1. LaAlO3 (amorphous), reaction Al-O + H2O → Al-OH + H-O of one molecule with one Al-O bond, for cleavage of an individual 1.71 Å Al–O bond chosen for a low-lying transition state, target Al bearing 4 O, departing O shared by 1 Al and 2 La at 128° and 130° to that bond: r2SCAN+rVV10 (remark: a learned potential made the glass; other bonds change too; the attacked bond doesn't fully break; includes a lasting rearrangement of the glass) zero-point correction to the reaction energy (from the free gas and the empty glass) 0.12 eV
2. H-terminated diamond(110), reaction H* + H* → H2(g) (recombinative desorption) at two bonded surface atoms (C-H and C-H), periodic surface cell, 1.07 nm²: r2SCAN+rVV10 zero-point correction to the reaction energy (to the separated products) -0.44 eV
3. Si(110), with one F on each top Si atom, etch step H(g) → H (on the site's own Si), with the surface's Si-Si parted (the first reaction of H• near the Si-Si back bond of (*Si)(*SiF)SiF2; once the site has reacted with 1 F2), 1.25 nm² cell: r2SCAN+rVV10 zero-point correction to the reaction energy (from the separated reactants to the product) 0.22 eV
4. adsorbate-free rutile SnO2(110), etch step F2(g) → F (on 1 O) + F (on 1 Sn) (F2 breaking its F-F bond), supercell cross-section 1.29 nm²: r2SCAN+rVV10 (remark: sensitive to the slab's thickness) zero-point correction to the reaction energy (from the separated reactants to the product) 0.05 eV